Computed values

## Mg2Zn5O7 (R3m), -0.5% biaxial strain in the (10-10) plane
rigid-ion Morse (force field) results
strain-induced change in total energy: 0.311 meV/atom
mean in-plane stress (negative in compression): -0.846 GPa

## In5PAs4 (Cm), biaxially strained by -4.5% in the (001) plane
AM05 results
strain-induced change in total energy: 35.33 meV/atom
mean in-plane stress (negative in compression): -4.610 GPa

## Pb4SSe3 (P4/mmm), -4.5% strain along [001], no Poisson relaxation
PBE results
remark: doubtful
strain-induced change in total energy: 27.49 meV/atom

## MoSTe (R3m), biaxially strained by +1.2% in the (0001) plane
PBE+D3(BJ) results
strain-induced change in total energy: 3.536 meV/atom
mean in-plane stress (negative in compression): 2.425 GPa